{"formula": "C2F6Hg2O6Se2", "sg": "P-1, no. 2", "case": "1.5 GPa", "xc": "r2SCAN+D4", "CBM effective mass [m0]": 1.03}
{"formula": "PdAu2", "sg": "C2/m", "case": "-3.6% uniaxial strain along [010]", "xc": "EAM (force field)", "energy relative to the unstrained structure [meV atom⁻¹]": 3.502, "longitudinal stress in uniaxial tension (+) or compression (−) [GPa]": -1.796}
{"formula": "PtSn4S8Se2", "sg": "P3m1, no. 156", "xc": "mBEEF", "calculated minimum direct band gap [eV]": 1.514}
{"formula": "MnCr6Al6", "sg": "Immm", "case": "on the lattice of MnCr6Ga6", "xc": "WC", "remark": "doubtful", "magnetic moment [μB/atom]": 0.28}
{"formula": "V6OsCo", "sg": "Pm-3, no. 200", "xc": "DFT (r2SCAN)", "formation enthalpy [eV/atom]": -0.26}
{"formula": "Sc2C3N6", "sg": "R-3c, no. 167", "case": "10 GPa", "xc": "DFT-PBEsol", "m_h* (harmonic average over directions) [m0]": 0.936}
{"formula": "Ge2S3H2", "sg": "R-3, no. 148", "case": "biaxially strained by +1.5% in the (0001) plane, cell otherwise fixed", "xc": "evGW@r2SCAN", "calculated energy band gap [eV]": 5.30}
{"formula": "YAgO2", "sg": "P63/mmc, no. 194", "xc": "MACE-MPA-0 (machine-learned potential)", "cell volume per atom [Å³ per atom]": 17.2}
{"formula": "Hf2ZrNbS8", "sg": "P3m1, no. 156", "xc": "HSE06+D3(BJ)", "calculated energy band gap [eV]": 0.00}
{"formula": "CsSbTe2", "sg": "R3m, no. 160", "case": "+3.6% shear, axes [0001] and [11-20]", "xc": "DFT (LDA)", "remark": "doubtful", "m_h* (harmonic average over directions) [m0]": 1.327}
{"formula": "CaCoCuSi2", "sg": "I-4m2, no. 119", "xc": "PBEsol+DMFT", "maximum long-time d-shell magnetic moment in the paramagnetic phase [μ_B]": 0.329, "maximum short-time (τ = 0) d-shell moment [μ_B]": 1.392, "mass enhancement factor": 1.397}
{"formula": "Mo3GaC2", "sg": "P63/mmc, no. 194", "xc": "PET-OMat-S (machine-learned potential)", "modulus of rigidity (Hill average) [GPa]": 100.7, "Young's modulus (Voigt–Reuss–Hill average) [GPa]": 258.7, "elastic stiffness constant C11 [GPa]": 313.9, "elastic stiffness constant C12 [GPa]": 111.6, "elastic stiffness constant C13 [GPa]": 162.7, "elastic stiffness constant C33 [GPa]": 304.2}
{"formula": "W2GePt3", "sg": "Cm, no. 8", "xc": "PET-OMAD-S (machine-learned potential)", "modulus of rigidity (Hill average) [GPa]": 90.77, "Young's modulus (Voigt–Reuss–Hill average) [GPa]": 244.9, "Poisson's ratio (Hill)": 0.349, "longitudinal wave velocity of the polycrystalline aggregate [km/s]": 4.542, "transverse acoustic velocity v_T in polycrystalline form [km/s]": 2.188, "Debye temperature from elastic constants [K]": 297.1}
{"formula": "LiBGeS4", "sg": "I-4", "case": "I-4 order with 100% unlike pairs", "xc": "PET-OMat-S+D3(BJ) (machine-learned potential)", "cell volume per atom [Å³ per atom]": 18.5}
{"formula": "YRu2AsP", "sg": "I4mm, no. 107", "xc": "LDA+U+SOC", "electronic density of states near the Fermi level (within about 0.2 eV) [states/eV per atom]": 0.395}
{"formula": "Ca2Pd3AgGa4", "sg": "P-4m2, no. 115", "xc": "TM", "calculated energy band gap [eV]": 0.00}